First-principles data

r2SCAN+rVV10 run on polar o-HfO2 co-doped on the cation sublattice with Sr (3.12%) and W (3.12%), stress-free, single Hf30SrWO64 special quasirandom structure, lowest-barrier path found without constraints for polarization reversal in 32 formula units finished: volume per cation site (TS) = 33.40 Å³, calculated band gap (at the transition state) = 3.3 eV
r2SCAN+rVV10 run on Ce-doped polar orthorhombic HfO2 (Pca2₁) with Ce on 12.5% of cation sites, (001)-oriented film at +2% epitaxial strain, biaxial, one Hf28Ce4O64 special quasirandom structure, uniform switching in which polar layers become spacers and vice versa finished: volume per cation site (TS) = 35.30 Å³, calculated band gap (at the transition state) = 2.3 eV
r2SCAN+rVV10 run on polar orthorhombic (Pca21) HfO2 with Ti on 12.5% of the cation sites, (001) film at -2% biaxial strain, one quasi-random Hf28Ti4O64 cell, uniform polarization reversal through the tetragonal structure (remark: the tetragonal structure is distorted) finished: volume per cation site (TS) = 31.80 Å³, calculated band gap (at the transition state) = 3.4 eV
r2SCAN+rVV10 run on polar o-ZrO2 co-doped on the cation sublattice with Zn (6.25%) and Mo (6.25%), stress-free, single Zr28Zn2Mo2O64 special quasirandom structure, lowest-barrier path found without constraints for polarization reversal in 32 formula units (remark: the saddle is unconfirmed) finished: volume per cation site (TS) = 34.17 Å³, calculated band gap (at the transition state) = 2.5 eV
r2SCAN+rVV10 run on polar orthorhombic (Pca21) HfO2 with Er on 6.25% of the cation sites and compensating vacancies on 1.56% of the O sites, clamped to the polar phase's (001) plane at 0% biaxial strain, in its own lowest orientation, one quasi-random Hf30Er2O63 cell finished: volume/cation = 33.45 Å³, in-plane film stress, averaged over the two in-plane directions (tensile > 0) = 0.0 GPa
r2SCAN+rVV10 run on orthorhombic ZrO2 (Pca21, No. 29) with 6.25% of its cations replaced by Al, one (001) cation plane being filled before the adjacent one is started, and 1.56% of its O sites left vacant to balance the charge, fully relaxed Zr30Al2O63 supercell finished: volume/cation = 33.66 Å³, average anion off-centring along the polar direction, relative to the fluorite sites = 0.250 Å
r2SCAN+rVV10 run on polar orthorhombic (Pca21) ZrO2 with La on 6.25% of the cation sites and compensating vacancies on 1.56% of the O sites, film constrained in plane to the (111) net of the polar phase, biaxially strained by -3%, own lowest-energy orientation, alloy modeled by one Zr30La2O63 SQS finished: volume/cation = 33.68 Å³, in-plane film stress, averaged over the two in-plane directions (tensile > 0) = -10.9 GPa
r2SCAN+rVV10 run on wurtzite AlN co-doped with Ga (8.33% of cation sites) and Gd (8.33% of cation sites), stress-free, single Al40Ga4Gd4N48 special quasirandom structure, collective polarization reversal through the hexagonal-BN-like intermediate (remark: 4f levels left out) finished: volume per cation site (TS) = 20.97 Å³, lattice parameter ratio c/a of the transition-state structure = 1.279, calculated band gap (at the transition state) = 3.1 eV